| compound | case | theory | remark | mean size of the quadrupole coupling C_Q of ⁷¹Ga (over all) [MHz] | mean size of the quadrupole coupling C_Q of ⁷¹Ga (over the 27 bonded to 4 O) [MHz] | mean size of the quadrupole coupling C_Q of ⁷¹Ga (over the 9 bonded to 5 O) [MHz] |
|---|---|---|---|---|---|---|
| amorphous indium gallium zinc oxide with an atomic ratio of In:Ga:Zn = 1:2:1 | 36 Ga atoms, non-defective cell, melt-quench realization 5 | LAK on r2SCAN geometries | such values missed their lab check; a learned potential made the glass | 17.2 | 17.8 | 15.3 |